DFT results

At the r2SCAN+D3(BJ) level, TiBr2I (space group Ama2) shows a density of states within about 0.4 eV of the Fermi level of 0.643 states/eV per atom and a largest spin moment on one atom of 0.136 μB.
At the MACE-MPA-0 (machine-learned potential) level, a neutral native oxygen interstitial in trigonal SrPbTeO6 (space group P312, #149) (vs. pure elements, 27 atoms/cell) shows a formation energy of 1.07 eV.
At the r2SCAN+D3(BJ) level, sulfur-site chlorine (next to 2 Mo and 1 Nb) in monoclinic NbMo3S3Se5 (space group Cm, #8) (1/6 substitution) shows a substitution energy of -0.39 eV.
At the DFT (PBEsol) level, the (110) surface of CaV3O8 (space group C2/m) (4.7 Å film) shows a magnetic moment of 0.08 μB/atom.
According to DFT-LDA, iodine-site tin (site 3 of 4) in triclinic BaPdI4O12 (space group P1, #1) (x_Sn = 8.33%) has a net spin moment of the cell of 0.999 μB and a largest spin moment on one atom of 0.361 μB.
At the HSE06 hybrid DFT level, a slab model of the (100) surface of Ta4Ga2C (roughly 7 angstroms thick, using the ordered phase's crystallographic axes, outermost tantalum atoms replaced by titanium) shows a calculated band gap of 0.00 eV.
According to DFT (PBEsol), tantalum-site zirconium in monoclinic TaW4Mo (space group P21/m, #11) (1/4 substitution) has a density of states within about 0.4 eV of the Fermi level of 0.435 states/eV per atom.
At the r2SCAN meta-GGA level, tetragonal Pt2AgGa2 (space group P4/mbm, #127) shows a volume of 15.8 Å³/atom.